Computed values

tetragonal (P42/nmc) Hf0.5Zr0.5O2, clamped to the polar phase's (001) plane at 0% biaxial strain, in its own lowest orientation, one quasi-random Hf16Zr16O64 cell / r2SCAN meta-GGA (remark: not checked against measurements) / shortest edge length of the pseudo-cubic unit cell 5.051 Å / intermediate axis length of the pseudocubic unit cell 5.075 Å / maximum pseudocubic lattice parameter 5.267 Å
O-for-N substitution at the (21-30) 180° domain wall of wurtzite-structure AlN, an IDB* broken by a kink at every 2.5 cells, which steps forward by shifting these kinks along, carrying one defect of charge +1 on every 82 Å² of wall / LDA on r²SCAN+rVV10 geometries (remark: not checked against measurements) / energy barrier for moving the defect-free domain wall over the same wall area 0.976 eV
the gas-phase dissociative ionization e⁻ + TaCl4(StBu) → TaCl4⁺ + StBu + 2 e⁻ / B2GP-PLYP-D3(BJ)//ωB97X-D3(BJ) (remark: not checked against measurements) / thermodynamic threshold (T = 0 K) 9.99 eV
Sc(CH3NC(CH3)NCH2)(Me-amd) adsorbed on Al/Sc-terminated Al3Sc(111), Me-amd: N,N'-dimethylacetamidinate / r²SCAN+rVV10//rev-vdW-DF2 (remark: the same calculation in rev-vdW-DF2 missed its lab check) / formation energy referenced to solid Sc and gas-phase CH4, NH3 and H2 5.70 eV
5-layer stack of BN in Ab Ca Bc Ab Ba stacking, stacking written from the bottom layer up, anion sites capitalized / r²SCAN+rVV10 (remark: not checked against measurements) / site-averaged electrostatic potential difference φ_2 − φ_1 (layers indexed bottom to top) -93.9 mV / sheet density of electrons donated by layer 1 to layer 2 above 2.94 ×10¹² cm⁻² / site-averaged electrostatic potential difference φ_3 − φ_2 (layers indexed bottom to top) -122.4 mV / sheet density of electrons donated by layer 2 to layer 3 above 3.20 ×10¹² cm⁻² / site-averaged electrostatic potential difference φ_4 − φ_3 (layers indexed bottom to top) -123.2 mV / sheet density of electrons donated by layer 3 to layer 4 above 3.23 ×10¹² cm⁻²
the reaction Ta(N(CH3)2)3N* → Ta(N(CH3)2)2N* + N(CH3)2* on N-terminated ε-TaN(10-11) / optB88-vdW//rev-vdW-DF2 (remark: this method puts whole depositions too far uphill) / surface reaction energy ΔE, each adsorbate in its own cell -1.05 eV
H_O at the 180° domain wall on (100) in polar orthorhombic Hf0.5Zr0.5O2 (space group Pca2_1), with the tetragonal pattern reversed and the polar layers in register, cations ordered in planes that alternate along c, charge +1, defect at (0.25, 0.75, 0.25) of the non-polar parent's cell, 3-fold O site, one defect per 51 Å² of wall / HSE06 on r²SCAN+rVV10 geometries (remark: not checked against measurements; the two domains differ here, though by symmetry they shouldn't; the wall doesn't stay at some places; the wall slides freely from some places; uncorrected for its images' field, which can attract the wall) / E_bind (defect–wall, positive when attractive) 0.407 eV
gas-phase reaction SiCl2(OH2) → SiCl2 + H2O / ωB97M-V//PBE0-D3(BJ) in PySCF (remark: not checked against measurements) / bond dissociation energy at 298 K (as an enthalpy) 48.5 kJ/mol